Calculated properties

At the PBEsol level, Hf3ZrMn2GaSb2 (Amm2) (remark: not the ground state) shows a mean distance from Mn to its 11 nearest neighbours of 3.063 Å.